Compound & Symmetry & Method & Compression modulus [GPa] \\
\hline
monoclinic La$_6$C$_2$N & C2/m & r2SCAN+rVV10 & 38 \\
monoclinic lanthanum rhodium germanide La$_2$RhGe$_2$ & C2/m & DFT-r2SCAN & 77 \\
orthorhombic barium manganese oxide Ba$_8$Mn$_8$O$_{23}$ & Amm2 & r2SCAN+U & 99 \\
monoclinic ClO2RuF6 & P2/c & r2SCAN+rVV10 & 19 \\
monoclinic copper rhodium telluride CuRhTe$_4$ & P2/m & r2SCAN+rVV10 & 42 \\
orthorhombic titanium niobium boride TiNbB$_4$ & Immm & DFT-r2SCAN & 280 \\
orthorhombic indium aluminum nitride In$_2$AlN$_3$ & Cmc2$_1$ & DFT-r2SCAN & 162 \\
monoclinic Ca-Rh-Pd compound Ca$_4$RhPd & C2/c & DFT-r2SCAN & 36 \\
tetragonal barium calcium bismuth arsenide BaCa$_2$BiAs & P4mm & r2SCAN+rVV10 & 27 \\
rhombohedral BiK2RbBr6 & R3 & r2SCAN+rVV10 & 14 \\
monoclinic zirconium palladium phosphide Zr$_2$Pd$_2$P$_3$ & C2/m & DFT-r2SCAN & 146 \\
GaAlSb2 & R3m & r2SCAN+rVV10 & 57 \\
orthorhombic Li$_3$CrO$_4$ (lithium chromate(V)) & P2$_1$2$_1$2$_1$ & r2SCAN+U & 67 \\
In$_2$Ni$_3$Se$_2$ shandite & - & DFT-r2SCAN & 80 \\
hexagonal calcium iron silicide CaFe$_3$Si$_2$ & P6$_3$/mmc & DFT-r2SCAN & 96 \\
rhombohedral rhodium palladium arsenide RhPd$_3$As$_8$ & R$\bar{3}$ & DFT-r2SCAN & 128 \\